Computed values

Calculations on YPd2Zn (Fm-3m) with HSE06 hybrid DFT yield a calculated band gap E_g of 0.00 eV.